Calculated properties

Formula	System	Method	Remark	Result
amorphous-phase Ga2O3	O atom (bonded to 3 Ga at 1.88 to 1.96 Å), defect-free, melt-quenched sample 8	LAK on r2SCAN geometries	such values missed their lab check; a learned potential made the glass	¹⁷O quadrupolar coupling constant C_Q 3.11 MHz
amorphous Ga-Zn mixed oxide with a molar Ga-to-Zn ratio of 2:1	O atom (bonded to 1 Ga and 2 Zn; 3.05 Å from the defect) at an O vacancy (charge 0; the missing O was bonded to 2 Ga and 1 Zn; nearest metals Ga at 1.5 Å, Ga at 1.6 Å, Zn at 3.3 Å, Ga at 3.3 Å and Ga at 3.5 Å)	r²SCAN	such values missed their lab check; a learned potential made the glass	¹⁷O quadrupolar coupling constant C_Q 3.94 MHz; quadrupole asymmetry parameter η 0.75
non-crystalline In–Ga–Zn oxide with [In]:[Ga]:[Zn] = 1:4:1	O atom (bonded to 3 Ga; 3.45 Å from the defect) at interstitial H (charge +1; as a hydroxyl; nearest metals Ga at 2.3 Å, Zn at 2.4 Å, Zn at 2.4 Å, Ga at 2.7 Å and Ga at 3.0 Å)	LAK on r2SCAN geometries	such values missed their lab check; a learned potential made the glass	¹⁷O quadrupolar coupling constant C_Q 5.25 MHz
amorphous In-Zn oxide (In:Zn = 1:2)	O atom (bonded to 1 In and 3 Zn; 3.04 Å from the defect) at an O vacancy (charge +2; the missing O was bonded to 1 In and 3 Zn; nearest metals Zn at 2.5 Å, In at 2.8 Å, Zn at 2.9 Å, Zn at 3.0 Å and Zn at 3.1 Å)	LAK on r2SCAN geometries	such values missed their lab check; a learned potential made the glass	¹⁷O quadrupolar coupling constant C_Q 2.03 MHz
amorphous In-Ga-Zn oxide (In:Ga:Zn = 3:2:1)	O atom (bonded to 1 In and 2 Ga; 2.62 Å from the defect) at an O vacancy holding two H (charge 0; as two H on metals; the missing O was bonded to 1 In, 1 Ga and 1 Zn; nearest metals Ga at 1.8 Å, Zn at 1.9 Å, In at 2.2 Å, Ga at 3.2 Å and Ga at 3.5 Å)	HSE06 on r2SCAN geometries	such values missed their lab check; a learned potential made the glass	¹⁷O quadrupolar coupling constant C_Q 6.15 MHz
amorphous In-Ga-Zn oxide (In:Ga:Zn = 1:3:6)	O atom (bonded to 1 In and 3 Zn; 3.34 Å from the defect) at interstitial H (charge -1; as a hydroxyl; nearest metals Ga at 2.5 Å, Zn at 2.7 Å, Ga at 2.8 Å, Zn at 2.9 Å and In at 2.9 Å)	r²SCAN	such values missed their lab check; a learned potential made the glass; metals trap two of the electrons, and in HSE06 such forms are almost never as stable as charge +1; includes a lasting rearrangement of the glass	¹⁷O quadrupolar coupling constant C_Q -2.24 MHz; quadrupole asymmetry parameter η 0.61
amorphous In-Zn mixed oxide with a molar In-to-Zn ratio of 1:5	O atom (bonded to 1 In and 3 Zn; 3.98 Å from the defect) at an O vacancy holding one H (charge +1; as H on metal; the missing O was bonded to 2 In and 1 Zn; nearest metals Zn at 2.0 Å, In at 2.1 Å, In at 2.5 Å, Zn at 2.8 Å and Zn at 3.2 Å)	r²SCAN	such values missed their lab check; a learned potential made the glass	¹⁷O quadrupolar coupling constant C_Q -3.63 MHz; quadrupole asymmetry parameter η 0.47
amorphous In-Ga mixed oxide with a molar In-to-Ga ratio of 1:2	O atom (bonded to 1 In and 2 Ga; 3.28 Å from the defect) at an O vacancy holding one H (charge +1; as H on metal; the missing O was bonded to 3 In and 1 Ga; nearest metals Ga at 1.9 Å, In at 2.1 Å, In at 2.3 Å, In at 2.7 Å and In at 3.6 Å)	HSE06 on r2SCAN geometries	such values missed their lab check; a learned potential made the glass	¹⁷O quadrupolar coupling constant C_Q 4.44 MHz
non-crystalline In–Ga–Zn oxide with [In]:[Ga]:[Zn] = 2:1:3	O atom (bonded to 3 In and 1 Zn; 3.27 Å from the defect) at interstitial H (charge +1; as a hydroxyl; nearest metals In at 2.6 Å, Ga at 2.6 Å, In at 2.7 Å, In at 3.1 Å and In at 3.2 Å)	r²SCAN	such values missed their lab check; a learned potential made the glass; includes a lasting rearrangement of the glass	¹⁷O quadrupolar coupling constant C_Q 1.88 MHz; quadrupole asymmetry parameter η 0.48
amorphous InGaZnO4	O atom (bonded to 1 In, 1 Ga and 2 Zn; 2.47 Å from the defect) at an O vacancy holding one H (charge -1; as H on metal; the missing O was bonded to 1 Ga and 3 Zn; nearest metals Zn at 1.6 Å, Zn at 1.8 Å, Ga at 1.9 Å, Zn at 2.0 Å and In at 3.4 Å)	HSE06 on r2SCAN geometries	such values missed their lab check; a learned potential made the glass; metals trap two of the electrons, and in HSE06 such forms are almost never as stable as charge +1	¹⁷O quadrupolar coupling constant C_Q -2.36 MHz
amorphous In-Ga-Zn oxide (In:Ga:Zn = 1:3:2)	O atom (bonded to 3 Ga and 1 Zn at 1.90 to 2.15 Å), defect-free, quenched sample 8	LAK on r2SCAN geometries	such values missed their lab check; a learned potential made the glass	¹⁷O quadrupolar coupling constant C_Q 2.69 MHz
amorphous In-Zn mixed oxide with a molar In-to-Zn ratio of 1:3	O atom (bonded to 5 Zn; to 4 Zn without the defect; 3.18 Å from the defect) at interstitial H (charge -1; as H on metal; nearest metals Zn at 1.6 Å, In at 1.9 Å, Zn at 2.7 Å, Zn at 3.0 Å and Zn at 3.1 Å)	HSE06 on r2SCAN geometries	such values missed their lab check; a learned potential made the glass; usually not the lowest form at this charge	¹⁷O quadrupolar coupling constant C_Q -2.59 MHz
amorphous Ga-Zn mixed oxide with a molar Ga-to-Zn ratio of 1:5	O atom (bonded to 1 Ga and 2 Zn at 1.82 to 1.97 Å) (the higher in coupling of 2 such), defect-free, melt-quenched sample 4	r2SCAN with semicore states	such values missed their lab check; a learned potential made the glass	¹⁷O quadrupolar coupling constant C_Q 5.66 MHz
amorphous Ga-Zn mixed oxide with a molar Ga-to-Zn ratio of 1:2	O atom (bonded to 1 Ga and 2 Zn; 3.63 Å from the defect) at an O vacancy (charge 0; the missing O was bonded to 1 Ga and 2 Zn; nearest metals Zn at 1.3 Å, Ga at 1.6 Å, Zn at 2.2 Å, Zn at 3.4 Å and Ga at 3.4 Å)	r²SCAN	such values missed their lab check; a learned potential made the glass	¹⁷O quadrupolar coupling constant C_Q 5.08 MHz; quadrupole asymmetry parameter η 0.21
amorphous In-Ga oxide (In:Ga = 1:5)	O atom (bonded to 1 In and 2 Ga; 3.16 Å from the defect) at an O vacancy (charge 0; the missing O was bonded to 1 In and 2 Ga; nearest metals In at 1.4 Å, Ga at 1.5 Å, Ga at 2.5 Å, In at 3.4 Å and Ga at 3.6 Å)	HSE06 on r2SCAN geometries	such values missed their lab check; a learned potential made the glass	¹⁷O quadrupolar coupling constant C_Q 6.18 MHz
amorphous Ga-Zn mixed oxide with a molar Ga-to-Zn ratio of 5:1	O atom (bonded to 3 Ga; 3.71 Å from the defect) at interstitial H (charge -1; as a hydroxyl; nearest metals Zn at 2.2 Å, Ga at 2.6 Å, Ga at 2.7 Å, Ga at 2.8 Å and Ga at 2.9 Å)	r²SCAN	such values missed their lab check; a learned potential made the glass; metals trap two of the electrons; includes a lasting rearrangement of the glass	¹⁷O quadrupolar coupling constant C_Q 4.11 MHz; quadrupole asymmetry parameter η 0.75